DFT results

amorphous InGaZnO4, O atom (neighbours Ga at 1.85 Å (which has 5 O), In at 2.18 Å (6 O), In at 2.27 Å (6 O), In at 2.45 Å (4 O); 2.81 Å from the defect) at interstitial H (charge -1; as H on metal; nearest metals In at 1.8 Å, Zn at 2.0 Å, Ga at 2.9 Å, Ga at 3.0 Å and Ga at 3.2 Å) | HSE06 ΔSCF on r2SCAN geometries (remark: not checked against measurements; a learned potential made the glass; usually not the lowest form at this charge; includes a lasting rearrangement of the glass; without the cell's charged background, about 0.2 eV higher per unit of positive charge) | O 1s BE shift vs. mean O BE of the defect-free film -0.03 eV
SiO2 (amorphous, 4.1 surface OH per nm²), O atom (in a molecule with no bond to the surface; bonded to H and P; donating an H bond to O) of intact adsorbed BuPO3H2, surface concentration Γ = 0.69 nm⁻² | r2SCAN ΔSCF on r2SCAN+rVV10 geometries (remark: not checked against measurements; one small patch, and a learned potential made the glass; the surface is metastable, as it has a lower form) | core-level O 1s binding-energy shift (relative to O bonded to H and P in gaseous BuPO3H2) -0.66 eV | initial-state part of the O 1s shift (relative to O bonded to H and P in gaseous BuPO3H2) 0.30 eV | final-state (screening) part of the O 1s shift (relative to O bonded to H and P in gaseous BuPO3H2) -0.96 eV